## ligand-transfer intermediate in the gas-phase reaction Nb(CH3)Cl4 + Al(CH3)3 → Nb(CH3)2Cl3 + Al(CH3)2Cl, singlet, with both the old and the new bonds
ωB97X-D3(BJ) results
aluminum–chlorine distance for the bond that the reaction forms: 2.21 Å
MBO of the Al–Cl bond that forms in the reaction: 0.69

## interstitial H near the interface of h-BN on monolayer WSe2, 0.5 Å into the monolayer WSe2 from interface 2, bonded to 1 N at charge +1, bonded to 1 B at charge -1
HSE06+D3(BJ) results
remark: one site in one model; this method missed its lab check
one third of the trace of the 183W hyperfine tensor A, atom with the most spin, charge state 0: 31.6 MHz

## cubic ordered In0.25Al0.75As (space group P-43m, cubic), Ni_{In}, an ordered alloy
r²SCAN with HSE06 band edges results
remark: less sure for a partly filled d or f shell; this method missed its lab check
(0/-) acceptor level above the valence band: 0.83 eV
(0/-) acceptor level below the conduction band: 1.32 eV
(-/2-) double acceptor level above the valence band: 1.75 eV
(-/2-) double acceptor level below the conduction band: 0.40 eV

## GaN(10-10), with one NH2 on each top Ga and one H on each top N, surface N atom (bonded to 3 H and Ga; donating an H bond to N, donating an H bond to O; 0.1 Å above the adsorbate-free surface's top heavy atom) beside reacted acetylacetone (enol) (split into C5H7O2 (with no bond to the surface) and H (on N)), coverage 1.01 per nm²
r²SCAN on r²SCAN+rVV10 geometries results
remark: other products may be lower
N Bader charge (ground state): -1.36 e
final-state partial charge on N from Bader analysis, including the charge of the core hole: -1.35 e

## interstitial chlorine in amorphous indium gallium zinc oxide (In:Ga:Zn = 2:3:1)
r²SCAN results
remark: a learned potential made the glass; not checked against measurements; a lower hop is often missed; one hop doesn't show how mobile it is
σ(E_m,min) over sites, Cl single hop, q = -1: 0.60 eV

## transition state in the aqueous cleavage of the Si-H bond of Si-H at a corner of a ten-atom cage cut from silicon and capped with H, as on a (111) face (a cluster model of silicon) by acid hydrolysis with H3O⁺, 3 further explicit waters, etchant at 1 mol/L, direct path with no adduct; at this point: Si-O forms, Si-H breaks and 2 H transfers
ωB97M-V/SMD//B3LYP-D4 results
Si(central)–H(leaving) Wiberg index: 0.39
central Si atomic charge (IAO): 0.46 e
q_IAO(leaving H): -0.27 e
Wiberg bond index of the forming Si–O bond: 0.51

## rhombohedral perovskite AlLaO3, Au_{i}
r²SCAN with HSE06 band edges results
remark: a further charge may be stable; a lower state may be missing
q_max (stable charge states): 3 e

## a shorted capacitor of tetragonal (P42/nmc) HfO2 (100) between Ru(0001) electrodes, 8 cation planes thick, clamped to the polar phase's lattice, pseudocubic indices, fourfold axis in the plane along the polar phase's long axis, hcp Ru strained to fit the film, abrupt single-domain model
TASK on r²SCAN+rVV10 geometries results
remark: the same calculation in HSE06 missed its lab check; the electrode is strained by up to 6.4%; the film's middle turned polar
Schottky barrier for electrons, averaged over the two electrodes: 2.80 eV
average p-type Schottky barrier height of the two interfaces: 3.00 eV

## amorphous Ga-Zn oxide (Ga:Zn = 1:1), H atom (neighbours Ga at 1.66 Å (which has 3 O), Zn at 1.71 Å (2 O); nearest O at 2.83 and 2.92 Å) at an O vacancy holding one H (charge +1; as H on metal; the missing O was bonded to 2 Ga and 1 Zn; nearest metals Ga at 1.8 Å, Zn at 2.0 Å, Ga at 2.8 Å, Ga at 3.5 Å and Ga at 3.6 Å)
r²SCAN results
remark: such values missed their lab check, which had only other elements; a learned potential made the glass
²H NMR quadrupolar coupling parameter C_Q: 0.083 MHz
EFG asymmetry parameter η: 0.17

## the reaction Rh(acac)(cod)* + O* → Rh(cyclo[CCH2CH2CHCHCH2CH2CH])(acac)* + OH* on Rh(100), acac: acetylacetonate, cod: 1,5-cyclooctadiene
RPBE//rev-vdW-DF2 results
energy barrier measured from the isolated adsorbed reactants: 0.56 eV

## diamond cubic Si (space group Fd-3m), S on Si's site next to interstitial H, charge 0, spin 1/2, about C3v symmetry, nucleus: Si with 4 Si at 2.35 to 2.36 Å, 5.88 Å from the atom with the most spin, mean of 3 alike
PBEsol on HSE06 geometries results
remark: the cell is far too small for this state; the isotropic part lacks core polarization
Si-29 contact hyperfine constant: -19.4 MHz
²⁹Si anisotropic HFCC A_aniso (A∥ = A_iso + 2A_aniso): -0.34 MHz

## reaction Ru(CH3)Cp(CO)2* → Ru(CH3)(CO)2* + (Cp)* on Ru(0001) precovered with 10.1 H per nm², 1.59 nm² cell
optB88-vdW//rev-vdW-DF2 results
remark: the same calculation in rev-vdW-DF2 missed its lab check on clean surfaces' barriers; the search may have missed a lower arrangement of the layer; DFT didn't follow the whole path
reaction barrier measured from the adsorbed reactant: 0.73 eV
energy of the activated complex relative to the reactant in the gas phase: -1.61 eV

## rutile SnO2 (space group P42/mnm, tetragonal), V_{Sn}–Sb_{Sn} complex, charge -2, spin 1/2, about C1 symmetry, nucleus: Sn with 6 O at 2.04 to 2.09 Å, 3.98 Å from the atom with the most spin
HSE results
remark: not fully relaxed
Voronoi spin population of the atom: 0.000 electrons
p-orbital spin population in the atom's PAW sphere: -0.001 electrons

## Br-segregated Cu(111)/Ru(0001) coincidence interface, one solute atom per 0.72 nm², matched at 13:12 surface cells, rotated by 16.1°, Ru strained by -2.7% and -2.7%
r²SCAN results
remark: not checked against measurements; an idealized interface, with no sites tried inside the Ru; the conductor would break within itself first
free-surface segregation energy in copper, solute on the Cu fracture surface, referenced to a bulk substitutional site (negative if bound): -4.22 eV

## bare Pt(111), C atom (in C2H5; bonded to 3 H and C) of the adsorbed product of the step ZnEt2 → ZnEt* + Et*, coverage 0.94 per nm²
r²SCAN ΔSCF on r²SCAN+rVV10 geometries results
remark: not checked against measurements; the program warned about the relaxation's electronic state; the product may have lower forms
ΔBE (C 1s, adsorbate-free surface WF added) vs. C bonded to 3 H and C in DEZn gas: -1.08 eV
initial-state part of the C 1s shift (relative to C bonded to 3 H and C in gaseous ZnEt2, after adding the adsorbate-free surface's work function): 1.10 eV
final-state (screening) part of the C 1s shift (relative to C bonded to 3 H and C in gaseous ZnEt2, after adding the adsorbate-free surface's work function): -2.18 eV

## hexagonal La2O3, V_{O}–F_{O} complex, charge -2, spin 3/2, on the O site with 6 La at a mean 2.73 Å and the O site with 4 La at a mean 2.39 Å, about Cs symmetry, nucleus: La with 6 O at 2.31 to 2.73 Å and 1 F at 2.96 Å, 3.83 Å from the atom with the most spin
HSE results
remark: the ground state is unsure
Voronoi spin population of the atom: 0.165 electrons
site-projected net spin of s character (PAW sphere): 0.005 electrons
p-orbital spin population in the atom's PAW sphere: 0.011 electrons
atomic d spin population ρ_d (PAW sphere): 0.042 electrons
f-orbital spin population in the atom's PAW sphere: 0.016 electrons